Formula; Space group; System; observed; Theory; Remark; Formation energy [eV/atom]
orthorhombic ZrTaMo; Cmme; m/n superlattice, m = 2, n = 2; -; r2SCAN; doubtful: it includes the strain energy of another functional's geometry; 0.06
molybdenum disulfide; -; free-standing 2D crystal; -; LDA; -; -1.04
SiGeS4; Pccm; 1 + 1 superlattice; -; RPBE+D3; doubtful: it includes the strain energy of another functional's geometry; -0.54
monoclinic zirconium tetrachloride; P2/c; -; formation enthalpy -982 kJ/mol (298 K); PBE+D3(BJ); -; -1.92
SnS2; -; sheet; -; PBE+D3(BJ); -; -0.45
orthorhombic PdPtNi2Zn4; Pmmm; m/n superlattice, m = 2, n = 2; -; PBEsol; -; -0.40
cubic Mg3Sb2P4; P-43m; -; -; r2SCAN; -; -0.15
monoclinic W3Re; P2/m; -; -; revPBE; doubtful: it includes the strain energy of another functional's geometry; 0.08
orthorhombic ordered GeS0.5Se0.5; Pmc2_1; -; -; r2SCAN; doubtful: it includes the strain energy of another functional's geometry; -0.21
trigonal CoNiPtCu3; P3m1; m/n superlattice, m = 2, n = 2; -; MACE-MPA-0 (machine-learned potential); -; 0.02
orthorhombic In3NAs2; Imm2; -; -; r2SCAN; doubtful: it includes the strain energy of another functional's geometry; -0.18
orthorhombic PdNiGeSi; Pmm2; -; -; SevenNet-0 (machine-learned potential); -; -0.34